DFT results

the elementary step H2O* → OH* + H* on the Si termination of tetragonal WSi2(112) at 14.5 nm⁻² O precoverage (1.24 nm² cell) was studied in RPBE//rev-vdW-DF2 (remark: the surface itself rearranges; the layer rearranges into a higher form than its reference, and a lower one may exist; the layer has a lower arrangement that the search missed; may include a further rebuilding of the surface; only an estimate, as no saddle converged), where its energy barrier for the surface reaction from the adsorbed initial state equals 1.37 eV.
Al on C's site in C (Fd-3m) (charge -1) was studied in HSE06 (partly with r2SCAN force constants) + T-matrix (remark: not checked against measurements), where its ν_res, lowest resonant scattering frequency of phonons, sharp or broad, from phase shifts equals 12 THz.
An O atom (neighbours Ga at 1.81 Å (which has 4 O), Zn at 1.95 Å (4 O), In at 2.19 Å (6 O)) in amorphous In-Ga-Zn-O (In:Ga:Zn = 1:2:1) (defect-free, quenched sample 7) was studied in r2SCAN ΔSCF (remark: not checked against measurements; a learned potential made the glass), where its O 1s XPS binding energy shift vs. the mean over O atoms in the defect-free film equals -0.36 eV.
Se-substituted AlSb (F-43m, Sb-site dopant fraction 6.25%, dopant concentration 1.1×10²¹ cm⁻³) (periodic array of neutral dopants, at the undoped r2SCAN+rVV10 lattice, no spin-orbit coupling) was studied in TASK on r2SCAN geometries (remark: not checked against measurements; the mass is rough, as the band is strongly mixed), where its doped-to-undoped band velocity ratio at the Fermi surface, corrected for supercell band folding equals 0.93.
A Zn atom (bonded to 4 O; to 5 O without the defect; 3.39 Å from the defect) at interstitial H (charge -1; as H on metal; nearest metals Ga at 1.7 Å, Zn at 1.8 Å, Ga at 2.7 Å, Ga at 3.1 Å and In at 3.2 Å) in amorphous In-Ga-Zn-O (In:Ga:Zn = 2:3:1) was studied in r²SCAN (remark: not checked against measurements; a learned potential made the glass; usually not the lowest form at this charge; without the cell's charged background, about 0.2 eV higher per unit of positive charge; with the core hole its sign may differ), where its initial-state contribution to the Zn 1s binding energy shift from the average over Zn atoms in the defect-free film equals 0.24 eV and its initial-state contribution to the Zn 1s binding energy shift, referenced to the same atom with no defect present equals 0.19 eV.
Within r²SCAN, a Zn atom (bonded to 4 O; to 5 O without the defect; 3.82 Å from the defect) at an O vacancy (charge 0; the missing O was bonded to 4 Zn; nearest metals Zn at 1.2 Å, Zn at 1.5 Å, Zn at 2.6 Å, Zn at 3.0 Å and Zn at 3.0 Å) in amorphous In-Zn oxide (In:Zn = 1:3) (remark: not checked against measurements; a learned potential made the glass; it may ionize in a larger cell; includes a lasting rearrangement of the glass; with the core hole its sign may differ) is found to have an initial-state contribution to the Zn 1s binding energy shift from the average over Zn atoms in the defect-free film of 0.49 eV and an initial-state contribution to the Zn 1s binding energy shift, referenced to the same atom with no defect present of 0.32 eV.
A vacancy of Zr in ZrSiO4 (I41/amd) (net spin 1 μB at charge -1 and 0 μB at charge -2) was studied in HISS (remark: one charge is never the lowest (negative U); such values missed their lab check), where its 0 K emission peak width (FWHM) for capture of a CBM electron by the -1 charge state equals 0.70 eV.
Within r²SCAN, oxygen in place of carbon close to where SiO2 meets the polar surfaces of the 4H polytype of SiC (0.1 Å into the amorphous SiO2 from interface 2, the C face, (000-1), of 4H-SiC against SiO2, at a site bonded to 4 Si) (remark: one site in one model; shallow levels aren't counted) is found to have a thermodynamically stable charge state with EF at the 4H-SiC valence band maximum of 2 e and a stable charge state for EF at the 4H-SiC conduction band minimum of 0.00 e.
Cr on La's site in hexagonal La2O3 (P-3m1) (charge -2, spin 5/2, about C1 symmetry, nucleus: La with 8 O at 2.35 to 2.92 Å, 5.52 Å from the atom with the most spin) was studied in DD-PBE0 on HSE06 geometries (remark: hardly checked against measurements for such a metal; this charge is never the stable one; the ground state is unsure; the isotropic part lacks core polarization), where its isotropic part of the ¹³⁹La hyperfine tensor equals 2.31 MHz and its lanthanum-139 axial hyperfine parameter b (with A∥ = a + 2b) equals 0.27 MHz.
Within PBEsol on HSE06 geometries, Li on Al's site next to Mg on Al's site in wurtzite AlN (P63mc) (charge -1, spin 1, about Cs symmetry, nucleus: Al with 4 N at 1.87 to 1.91 Å, 5.0 Å from the atom with the most spin) (remark: the isotropic part lacks core polarization) is found to have an a_iso(²⁷Al) of -8.73 MHz and an axial part b of the aluminum-27 hyperfine interaction (A∥ = A_iso + 2b) of 0.51 MHz.
the surface reaction of adsorbed Si2H6 with adsorbed Br, giving adsorbed SiH3SiH2 and HBr, on Si-terminated tetragonal MoSi2(112) carrying 6.5 pre-adsorbed Br per nm² (1.24 nm² cell) was studied in RPBE//rev-vdW-DF2 (remark: the surface itself rearranges; the layer rearranges into a higher form than its reference, and a lower one may exist; the layer has a lower arrangement that the search missed; the barrier may be too high, as the path starts above the reactants' lowest state), where its reverse activation energy relative to the separately adsorbed products equals 1.80 eV.
Within RPBE//rev-vdW-DF2, HI adsorbed on Ru(0001) precovered with 1.9 (MeCp) per nm² (1.59 nm² cell) (remark: the same calculation in rev-vdW-DF2 missed its lab check on clean surfaces) is found to have an adsorption energy E_ads (negative = bound) of -0.05 eV.